Calculated properties

[HSE06] β-silicon nitride, O–P defect pair (O(N)–P(Si)), charge -1, spin 1/2, on the N site with 3 Si at a mean 1.73 Å, about C1 symmetry, nucleus: N with 3 Si at 1.72 to 1.74 Å, 3.03 Å from the atom with the most spin (remark: this charge is never the stable one): isotropic ¹⁴N hyperfine coupling a = 4.74 MHz, axial ¹⁴N hyperfine coupling b (A∥ = a + 2b) = 1.77 MHz, quadrupole coupling eQVzz/h of ¹⁴N = -2.45 MHz, field-gradient asymmetry η = 0.15, net spin on the atom (in its Voronoi cell) = 0.043 electrons, net s spin on the atom (in its PAW sphere) = 0.002 electrons